DFT results

a-SiO2 (1.4 free OH nm⁻²), etch step (*O)3SiF + H2O(g) → (*O)2SiF(OH) + *OH (H2O breaking the Si-O back bond), at the Si that starts bonded to F at 1.58, O at 1.62, O at 1.64 and O at 1.66 Å, whose 1.66 Å bond breaks, 1.45 nm² cell by r²SCAN+rVV10 (remark: one patch of a glass that a learned potential made; one site of one small amorphous model; the surface is metastable, as it has a lower form; charges from the smooth valence density) → total Bader charge of the gas-derived atoms at the transition state -0.05 e, net Bader charge on the atoms originating from the gas, with the products adsorbed -0.11 e